First-principles data

When ZrSn2F8 (C2/m) is calculated with r2SCAN+rVV10, the hole DOS mass m_dh is 5.7 mₑ, the effective valence band density of states (300 K) is 3.5e+20 cm^-3 and the splitting of the top two valence bands is 0.01 eV.

We ran r2SCAN+rVV10 on SrCd5Cl12 (C2/m) and found that its hole DOS mass m_dh is 17 mₑ, its effective valence band density of states (300 K) is 1.7e+21 cm^-3 and its splitting of the top two valence bands is 0.00 eV.

We ran r2SCAN+rVV10 on In5Cl4F3 (C2/m) and found that its hole DOS mass m_dh is 1.1 mₑ, its effective valence band density of states (300 K) is 2.8e+19 cm^-3 and its splitting of the top two valence bands is 0.65 eV.

When Pb(XeF2)3(AsF6)2 (C2/m) is calculated with r2SCAN+rVV10, the hole DOS mass m_dh is 2.5 mₑ, the effective valence band density of states (300 K) is 9.7e+19 cm^-3 and the splitting of the top two valence bands is 0.02 eV.

We ran r2SCAN+rVV10 on Li2C2O2N8·4H2O (P-1) and found that its hole DOS mass m_dh is 6.3 mₑ, its effective valence band density of states (300 K) is 4e+20 cm^-3 and its splitting of the top two valence bands is 0.62 eV.

We ran r2SCAN+rVV10 on TlNpSe2F (P21/m) and found that its hole DOS mass m_dh is 6.0 mₑ, its effective valence band density of states (300 K) is 3.6e+20 cm^-3 and its VB1–VB2 splitting in the spin channel of the VBM is 0.00 eV.

We ran r2SCAN+rVV10 on GdPSe2S2 (P-1) and found that its hole DOS mass m_dh is 3.2 mₑ, its effective valence band density of states (300 K) is 1.4e+20 cm^-3 and its VB1–VB2 splitting in the spin channel of the VBM is 0.48 eV.

We ran r2SCAN+rVV10 on Ag2PbF6 (P-1) and found that its hole DOS mass m_dh is 8.7 mₑ, its effective valence band density of states (300 K) is 6.4e+20 cm^-3 and its VB1–VB2 splitting in the spin channel of the VBM is 0.01 eV.

When DyErSe2Br2 (Pmm2) is calculated with r2SCAN+rVV10, the hole DOS mass m_dh is 1.7 mₑ, the effective valence band density of states (300 K) is 5.7e+19 cm^-3 and the splitting of the top two valence bands is 0.02 eV.

When InBr2Cl (Cm) is calculated with r2SCAN+rVV10, the hole DOS mass m_dh is 5.9 mₑ, the effective valence band density of states (300 K) is 3.6e+20 cm^-3 and the splitting of the top two valence bands is 0.00 eV.

We ran r2SCAN+rVV10 on C14H8Cl4K2O5 (C2/c) and found that its hole DOS mass m_dh is 11 mₑ, its effective valence band density of states (300 K) is 8.8e+20 cm^-3 and its splitting of the top two valence bands is 0.00 eV.

When YPSe3S (P-1) is calculated with r2SCAN+rVV10, the hole DOS mass m_dh is 3.5 mₑ, the effective valence band density of states (300 K) is 1.6e+20 cm^-3 and the splitting of the top two valence bands is 0.10 eV.